DFT results

Task: estimate the r2SCAN+rVV10 result for a single Co adatom on Ta(110) with Ag in a quarter of its top layer (remark: functionals disagree on its spin; the added element's arrangement is assumed).
Answer: distance to the closest Ta atom at the energetically most favorable site 2.42 Å, z_ad − z_top(clean) at the lowest-energy site 1.63 Å, Bader charge at the lowest-energy site -0.57 e and magnitude of the adatom's Hirshfeld magnetic moment (spin only) at the lowest-energy site 1.51 μB